Simulation summary

HSE06 on r²SCAN geometries gives an In atom (neighbours O at 2.07, 2.16, 2.18, 2.33 and 2.34 Å; H at 1.88 Å; nearest metal Ga at 2.96 Å; 1.88 Å from the defect) at an O vacancy holding one H (charge 0; as H on metal; the missing O was bonded to 2 In and 1 Ga; nearest metals In at 2.0 Å, In at 2.1 Å, Ga at 2.2 Å, Ga at 3.4 Å and In at 3.5 Å) in a-InGaZnO4 (cooling rate 270 K/ps) (remark: not checked against measurements; a learned potential made the glass; the structure isn't a minimum in HSE06; this method's Ga and In couplings were 30 to 70% too small in two measured radicals; the isotropic part lacks core polarization; this form is never the stable one in HSE06) an A_iso(¹¹⁵In) of 826 MHz, a principal value of A(¹¹⁵In) with the smallest magnitude of 783 MHz, a ¹¹⁵In A-tensor principal value (middle by absolute value) of 783 MHz and a ¹¹⁵In hyperfine coupling tensor principal component (largest in magnitude) of 913 MHz.